cubic RbCl(100)/cubic CdTe(100) heterointerface | r2SCAN+rVV10 with HSE06 band edges | valence-band edge of RbCl above that of CdTe: -2.70 eV | conduction-band edge of RbCl above that of CdTe: 2.30 eV
hexagonal MoS$_2$(0001)/rhombohedral Ba$_3$As$_2$O$_8$(0001) heterointerface | r2SCAN+rVV10 with HSE06 band edges | valence-band edge of MoS$_2$ above that of Ba$_3$As$_2$O$_8$: 0.279 eV | conduction-band edge of MoS$_2$ above that of Ba$_3$As$_2$O$_8$: -4.54 eV
cubic HfN(100) with a cubic Pt(100) overlayer, lattice match 2 | r2SCAN+rVV10 | ideal work of separation (W$_{sep}$): 4.43 J/m² | minimum distance across the interface d$_{min}$: 2.31 angstrom | work function of Pt minus that of HfN: 3.58 eV
vertical ZrNBr/phosphorene heterostructure of monolayers | r2SCAN+rVV10 | E$_{bind}$: 15.4 meV Å⁻² | interlayer spacing: 3.51 angstrom | interface dipole Δ: -0.0876 eV
Mn2Ga5 (space group P4/mbm), (110) surface | r2SCAN meta-GGA | vacuum work function: 4.41 eV
bilayer SnF4 | r2SCAN+rVV10 | work of adhesion (W$_{ad}$): 0.519 J/m² | k$_s$: 59.6 GPa/nm | gap between the layers' outermost nuclei: 0.051 angstrom
tetragonal Gd$_2$BiO$_2$(001) contact on cubic LiF(100) | r2SCAN+rVV10 with HSE06 band edges (remark: this method failed a lab check: a barrier's change between two metals on one substrate; 4f levels left out) | Φ$_{Bn}$: 7.66 eV | Φ$_{Bp}$: 4.19 eV
tetragonal MgF$_2$(100)/cubic KCl(100) heterointerface, lattice match 2 | r2SCAN+rVV10 with HSE06 band edges | valence-band edge of MgF$_2$ above that of KCl: -3.33 eV | conduction-band edge of MgF$_2$ above that of KCl: -0.295 eV
cubic LiBr(100) with a cubic Mg$_3$NF$_3$(100) overlayer | r2SCAN+rVV10 | ideal work of separation (W$_{sep}$): 0.544 J/m² | minimum distance across the interface d$_{min}$: 2.04 angstrom | interface dipole Δ: -1.03 eV
La$_5$P$_4$Br (space group I4/m) | r2SCAN+rVV10 | total magnetic moment per atom: 0.00 μ_B/atom
InTi$_3$ (space group I4/mmm) | r2SCAN meta-GGA | volume: 18.2 Å^3/atom
cubic Li$_2$O(111) with an orthorhombic CoAsS(120) overlayer | r2SCAN+rVV10 | ideal work of separation (W$_{sep}$): 0.410 J/m² | minimum distance across the interface d$_{min}$: 2.06 angstrom | interface dipole Δ: 1.65 eV
ZnGa2GeP4 (space group P-42m) | r2SCAN meta-GGA | volume: 20.1 Å^3/atom
PdS2 on MoTe2 | HSE06 with r2SCAN's spin-orbit shift | theoretical band gap of MoTe$_2$: 1.37 eV | theoretical band gap of PdS$_2$: 2.21 eV
Cmcm YGe3(001) on P63/mmc K3Sb(0001) | r2SCAN+rVV10 with HSE06 band edges (remark: this method failed a lab check: a barrier's change between two metals on one substrate) | Φ$_{Bn}$: 0.0356 eV | Φ$_{Bp}$: 0.833 eV
rhombohedral TeO$_3$(01-12) with a monoclinic BiVO$_4$(010) overlayer | r2SCAN+rVV10 | ideal work of separation (W$_{sep}$): 1.92 J/m² | minimum distance across the interface d$_{min}$: 1.93 angstrom | interface dipole Δ: -1.97 eV